First-principles data

[PBEsol] Mg₃Al [Fm-3m]: E_f = 0.0 eV per atom
[r2SCAN] CaMgS₂ [R-3m]: E_f = -2.0 eV per atom
[vdW-DF-cx] Cs2SbBr6 [Fm-3m]: E_f = -1.2 eV per atom [observed: Cs2SbBr6 (I41/amd): formation enthalpy -268.3 kcal/mol (298 K)]
[r2SCAN+D4] Hf₂N₂ICl [P2₁/m]: E_f = -1.9 eV per atom
[PBE] BaLa₂In₃ [P4/mmm]: E_f = -0.5 eV per atom
[r2SCAN] LaCuGaGe₂ [I4mm]: E_f = -0.5 eV per atom
[PBEsol] CaTb₂Mg₂Ni₃ [Cm]: E_f = -0.2 eV per atom
[r2SCAN+U] Bi₂CoAlO₆ [R3]: E_f = -1.8 eV per atom
[r2SCAN+rVV10] TlMgCl3 [Cmcm], no spin: E_f = -1.8 eV per atom
[r2SCAN] K₂SiTe₃ [C2/m]: E_f = -0.8 eV per atom
[PBEsol] TiRe4RuN2 [P-6m2]: E_f = -0.5 eV per atom
[r2SCAN] K₂PdO₂ [Immm]: E_f = -1.2 eV per atom
[r2SCAN] sodalite-type Ca₄Al₆O₁₃: E_f = -3.3 eV per atom
[r2SCAN] NaLi₃SiO₄ [P1]: E_f = -2.5 eV per atom
[r2SCAN] Ca₃Pd₁₃ [Im-3m]: E_f = -0.4 eV per atom
[r2SCAN+rVV10] LaZrRh₂ [Pm-3m]: E_f = -0.7 eV per atom
[r2SCAN] Pr₂FeCoSi₆ [P4mm]: E_f = -0.5 eV per atom
[r2SCAN] LiAl(CO₃)₂ [R-3]: E_f = -2.1 eV per atom
[r2SCAN+U] CoAl₃O₆ [R-3]: E_f = -2.8 eV per atom
[r2SCAN] Ta₂Pd [P4/nmm]: E_f = -0.3 eV per atom
[r2SCAN] monoclinic ThC₂: E_f = -0.4 eV per atom [observed: formation enthalpy -0.4222 eV/atom (monoclinic, 298 K)]
[r2SCAN] CaRuSi [Pnma]: E_f = -0.6 eV per atom
[r2SCAN+rVV10] CsSb₂Se₄ [P-1]: E_f = -0.6 eV per atom
[r2SCAN] Ba₂PtAg [P2₁/m]: E_f = -0.6 eV per atom